Simulation summary

Task: estimate the PET-OMat-S (machine-learned potential) result for CuNb<sub>2</sub>O<sub>6</sub> (copper niobate) [#12] (remark: not the ground state; without LO-TO splitting).
Answer: highest Γ-point phonon frequency 833 cm^-1

Task: estimate the SevenNet-l3i5 (machine-learned potential) result for Mo2Cr2C3 [C2/m] (remark: without LO-TO splitting).
Answer: highest Γ-point phonon frequency 710 cm^-1

Q: What does PBEsol give for ordered Hg<sub>0.2</sub>Zn<sub>0.8</sub>S<sub>0.6</sub>Se<sub>0.4</sub> [#44] (remark: without LO-TO splitting)?
A: The highest Γ-point phonon frequency is 307 cm^-1.

Q: What does PBEsol give for Ga<sub>2</sub>Hf<sub>2</sub>O<sub>7</sub> [#12] (remark: without LO-TO splitting)?
A: The highest Γ-point phonon frequency is 785 cm^-1.

Task: estimate the SevenNet-l3i5+D3(BJ) (machine-learned potential) result for C<sub>4</sub>H<sub>12</sub>Br<sub>4</sub>FeP [#216] (remark: without LO-TO splitting).
Answer: highest Γ-point phonon frequency 3045 cm^-1

Task: estimate the GFN1-xTB (tight binding) result for ordered Sn<sub>0.1</sub>Ge<sub>0.3</sub>Si<sub>0.6</sub> [#119] (remark: without LO-TO splitting).
Answer: highest Γ-point phonon frequency 461 cm^-1

Q: What does MACE-MPA-0 (machine-learned potential) give for In4GaB2Sb7 [Imm2] (remark: without LO-TO splitting)?
A: The highest Γ-point phonon frequency is 451 cm^-1.

Q: What does r²SCAN give for Fe2CuAlC [P4/mmm] (remark: doubtful; without LO-TO splitting)?
A: The highest Γ-point phonon frequency is 693 cm^-1.